{"compound": "alpha-SnO", "space_group": "P4/nmm, No. 129", "system": "biaxial ε_∥ = -1.5%, (001) plane", "method": "PBE+D3", "remark": "without LO-TO splitting", "highest zone-center phonon [cm-1]": 499}
{"compound": "CaZnCl4", "space_group": "P2/m, No. 10", "method": "SevenNet-0+D3(BJ) (machine-learned potential)", "remark": "without LO-TO splitting", "highest zone-center phonon [cm-1]": 276}
{"compound": "nordenskiöldine (CaB2SnO6)", "system": "external pressure of 12 GPa", "method": "GGA-PBEsol", "remark": "without LO-TO splitting", "highest zone-center phonon [cm-1]": 1279}
{"compound": "ScAl3N4", "space_group": "P3m1", "system": "at 8 GPa", "method": "GGA-PBEsol", "remark": "without LO-TO splitting", "highest zone-center phonon [cm-1]": 829}